Calculated properties

| compound | symmetry | case | method | remark | result |
|---|---|---|---|---|---|
| Fe5 Ir1 | P4/mmm, no. 123 | - | SevenNet-l3i5 (machine-learned potential) | doubtful: it relaxed to a cell whose proportions differ from the given one's by over 8% | volume per atom 12 Å^3/atom |
| Ba6Ru2N6O | R-3 | - | SevenNet-0 (machine-learned potential) | - | E_form -0.8 eV atom⁻¹ |
| S1 Se3 Ta1 W1 | Cm, no. 8 | substitutional P impurity at the Se site (site 1 of 6), 1 in every 12 substituted | rVV10 | - | average DOS within approximately ±0.4 eV of the Fermi level 0.384 states/eV per atom |
| Au2 Pd1 Zn2 | R-3m, no. 166 | neutral antisite Au on the Zn sublattice, 35-atom simulation cell, with respect to the elemental phases | OFR2 | doubtful: it includes the strain energy of another functional's geometry | defect formation enthalpy ΔHf 0.6 eV |
| Au1 Ca1 Ga1 | Imm2, no. 44 | (100) facet, slab thickness = 6.7 Å | r²SCAN | - | mean nearest-neighbour distance 2.771 Å; separation of the film's two opposite outermost atomic planes 4.870 Å; shortest interatomic contact 2.598 Å |
| La2 Mg1 | Cmcm, no. 63 | (001) facet, slab thickness = 5.7 Å | PBEsol+D3(BJ) | doubtful: it includes the strain energy of another functional's geometry | E_surf 1.1 J/m² |
| Fe1 Ir1 Ru1 Si1 | F-43m, no. 216 | (110) facet, slab thickness = 4.2 Å | r²SCAN+rVV10 | doubtful: it includes the strain energy of another functional's geometry | E_surf 2.5 J/m² |
| Pt3 Se10 Zr2 | P-3m1, no. 164 | neutral antisite Se on the Pt sublattice (site 2 of 2), 45-atom simulation cell, with respect to the elemental phases | r²SCAN+D3(BJ) | - | defect formation enthalpy ΔHf 2.0 eV |
| Bi1 I6 In2 Na1 | R3, no. 146 | - | HISS | - | single-crystal elastic constant C13 9.66 GPa; single-crystal elastic constant C33 12.75 GPa; single-crystal elastic constant C44 4.45 GPa; ν_VRH 0.384 |
| Ge1 Si7 Ti6 Zr2 | Cm, no. 8 | neutral Si vacancy defect (site 2 of 5), 32-atom simulation cell, with respect to the elemental phases | r²SCAN+SOC | doubtful: it includes the strain energy of another functional's geometry | defect formation enthalpy ΔHf 2.6 eV |
| IrNiCu2Al4 | Cmm2 | neutral Ir-on-Cu antisite, 32-atom cell, from the pure elements | HSE | doubtful: it includes the strain energy of another functional's geometry | defect formation enthalpy ΔHf -1.9 eV |
| Br6 La1 Na1 Sr1 | P3, no. 143 | neutral Br vacancy defect (next to 8 Br, 1 La, 1 Na and 2 Sr), calculated in a cell of 27 atoms | HSE | - | calculated widest gap in the density of states around EF 4.244 eV; cell spin magnetic moment 1 μ_B; largest on-site spin moment 0.340 μ_B |